First-principles data

Compound, Symmetry, System, Functional, Result
Ag2CdSnS2Se2, Fmm2, "O substituting for S, 1 in 8", PBEsol, substitution energy -0.5 eV
Hf2N2O, P2_1/m, "(010) slab, 6.8 Å film", SevenNet-l3i5 (machine-learned potential), γ_surf 1.4 J/m2